Q: What does r2SCAN+rVV10 give for CsCl-type CoHf?
A: The net magnetization is 0.48 μB per atom.

Task: estimate the r2SCAN+rVV10 result for Fe5Ru (C2/m, No. 12).
Answer: net magnetization 2.33 μB per atom